| Compound | Method | Remark | Result |
|---|---|---|---|
| a-Si22.4Y14.9O53.9N8.8 | a learned potential | - | mass density ρ_m 3.631 g/cm³; atomic number density ρ_0 74.383 atoms/nm³; mean cation co-ordination number 5.012 |
| amorphous In58Ga30Sn12 oxide | r2SCAN+rVV10 | a learned potential made the glass | material density 6.42 g/cm³ |
| a-Si28.6Mg7.1O64.3 | a learned potential | - | mass density ρ_m 2.298 g/cm³; atomic number density ρ_0 69.052 atoms/nm³; mean cation co-ordination number 4.106 |
| amorphous germanium-selenium (16 at.% Ge and 84 at.% Se) | r2SCAN+rVV10 | a learned potential made the glass | material density 4.19 g/cm³ |
| amorphous silver-germanium-tellurium (7 at.% Ag, 23 at.% Ge and 70 at.% Te) | r2SCAN+rVV10 | a learned potential made the glass | material density 5.827 g/cm³; Young's modulus E 25.541 GPa; CN_avg 2.936; avg. bond length 2.759 Å; formation energy 0.066 eV atom⁻¹ |
| amorphous Mg57Si29Al14 oxide | a learned potential | - | mass density ρ_m 2.782 g/cm³; atomic number density ρ_0 83.165 atoms/nm³; mean cation co-ordination number 4.534 |
| a-Ta18.2Zr9.7Si2.4O69.7 | r2SCAN+rVV10 | a learned potential made the glass | material density 6.560 g/cm³; Young's modulus E 98.915 GPa; mean number of nearest neighbours around a cation 5.750; avg. bond length 1.999 Å; formation energy -3.196 eV atom⁻¹ |
| a-Si29.3Ca13.2O28.7N28.7 | r2SCAN+rVV10 | a learned potential made the glass | material density 2.85 g/cm³ |
| Zr3Mo metallic glass | r²SCAN | a learned potential made the glass | material density 7.199 g/cm³; CN_avg 12.633; avg. bond length 3.134 Å; formation energy 0.139 eV atom⁻¹ |
| amorphous Mg48Al27Si15Ti10 oxide | a learned potential | - | mass density ρ_m 2.947 g/cm³; atomic number density ρ_0 84.482 atoms/nm³; mean cation co-ordination number 4.651 |
| amorphous Hf76Ge24 oxide | r2SCAN+rVV10 | a learned potential made the glass | material density 7.96 g/cm³ |
| amorphous La70Ta30 oxide | r2SCAN+rVV10 | a learned potential made the glass | material density 7.01 g/cm³ |
| iron-aluminum-boron metallic glass (68 at.% Fe, 5 at.% Al and 27 at.% B) | r²SCAN | a learned potential made the glass | material density 6.901 g/cm³; CN_avg 11.93; avg. bond length 2.438 Å; formation energy -0.025 eV atom⁻¹ |
| a-Zr14Hf8Al6Ta5.4O66.6 | r2SCAN+rVV10 | a learned potential made the glass | material density 6.678 g/cm³; Young's modulus E 139.655 GPa; mean number of nearest neighbours around a cation 6.155; avg. bond length 2.064 Å; formation energy -3.493 eV atom⁻¹ |
| zirconium-nickel-magnesium metallic glass (52 at.% Zr, 38 at.% Ni and 10 at.% Mg) | r²SCAN | a learned potential made the glass | material density 6.699 g/cm³; CN_avg 12.19; avg. bond length 2.939 Å; formation energy -0.196 eV atom⁻¹ |
| titanium-zirconium-silicon-boron metallic glass (37 at.% Ti, 27 at.% Zr, 16 at.% Si and 20 at.% B) | r²SCAN | a learned potential made the glass | material density 5.11 g/cm³ |
| zirconium-nickel-iridium-tungsten metallic glass (65 at.% Zr, 19 at.% Ni, 9 at.% Ir and 7 at.% W) | r²SCAN | a learned potential made the glass | material density 8.639 g/cm³; CN_avg 12.403; avg. bond length 3.024 Å; formation energy -0.223 eV atom⁻¹ |
| amorphous germanium-tellurium-selenium (35 at.% Ge, 27 at.% Te and 38 at.% Se) | r2SCAN+rVV10 | a learned potential made the glass | material density 4.719 g/cm³; Young's modulus E 19.153 GPa; CN_avg 2.723; avg. bond length 2.502 Å; formation energy -0.089 eV atom⁻¹ |
| a-Hf22.1Al8.5La5O64.4 | r2SCAN+rVV10 | a learned potential made the glass | material density 7.860 g/cm³; Young's modulus E 138.700 GPa; mean number of nearest neighbours around a cation 6.149; avg. bond length 2.130 Å; formation energy -3.642 eV atom⁻¹ |
| amorphous gallium-germanium-tellurium (12 at.% Ga, 7 at.% Ge and 81 at.% Te) | a learned potential | - | mass density ρ_m 5.470 g/cm³; atomic number density ρ_0 28.201 atoms/nm³; ⟨CN⟩ 2.623 |
| a-In34.4Sn2.7Si2O60.9 | r2SCAN+rVV10 | a learned potential made the glass | material density 6.606 g/cm³; Young's modulus E 107.957 GPa; mean number of nearest neighbours around a cation 5.591; avg. bond length 2.136 Å; formation energy -1.848 eV atom⁻¹ |
| a-Si23.7Al13.9O50.5N11.9 | r2SCAN+rVV10 | a learned potential made the glass | material density 2.668 g/cm³; Young's modulus E 117.036 GPa; mean number of nearest neighbours around a cation 4.096; avg. bond length 1.713 Å; formation energy -2.606 eV atom⁻¹ |
| a-Al14In13.3Sn10.6O62.1 | r2SCAN+rVV10 | a learned potential made the glass | material density 5.726 g/cm³; Young's modulus E 132.453 GPa; mean number of nearest neighbours around a cation 5.330; avg. bond length 2.021 Å; formation energy -2.277 eV atom⁻¹ |
| amorphous Ge18Sb6Se76 | r2SCAN+rVV10 | a learned potential made the glass | material density 4.34 g/cm³ |